{"formula": "Pd5Se8", "sg": "I-4m2", "case": "neutral Se vacancy (3-fold site), 26-atom cell", "xc": "OFR2", "density of states within about 0.4 eV of the Fermi energy [states/eV per atom]": 0.455}
{"formula": "rhombohedral AuPd2RhBa6", "sg": "No. 146", "case": "neutral v_Pd (next to 6 Ba and 1 Rh), 30-site supercell", "xc": "hybrid DFT (HSE06)", "density of states within about 0.4 eV of the Fermi energy [states/eV per atom]": 0.548}